Crystal  Space group  System  Theory  Remark  Total spin magnetic moment of the cell [Bohr magnetons]  Largest local magnetic moment (spin contribution) [Bohr magnetons]
GaAl4As5  Cm  Pb substituting for Al (site 4 of 4), 1 in 20  PBEsol  doubtful  0.155  0.014